Simulation summary

GaN (gallium nitride), O incorporated on the N sublattice adjacent to a vacancy on the Ga sublattice (O<sub>N</sub>–V<sub>Ga</sub>), charge -1, spin 1/2, about C1 symmetry, nucleus: Ga with 4 N at 1.95 to 1.96 Å, 3.49 Å from the atom with the most spin by DD-PBE0 on HSE06 geometries -> C<sub>Q</sub>(⁶⁹Ga) 2.21 MHz, spin density integrated over the atom's Voronoi cell -0.001 electrons